Simulation summary

DFT (PBE) run on ordered AlSb₀.₂₅As₀.₇₅ [#215], biaxial ε_∥ = +1.5%, (001) plane finished: volume = 25.5 Å³/atom